At the hybrid DFT (HSE06) level, a 2D sheet of CoTe (remark: doubtful: this k-mesh is coarse for a metal) shows a work function φ of 4.33 eV.

At the WC level, a 2D sheet of TiTe₂ shows a work function φ of 4.90 eV.

According to DFT (PBEsol), a 2D sheet of CuO (at the lattice parameters of SnO) has a work function φ of 4.96 eV.

At the DFT (PBEsol) level, a 2D sheet of NbSSe (in-plane εxx = εyy = -3%) (remark: doubtful) shows a work function φ of 5.54 eV.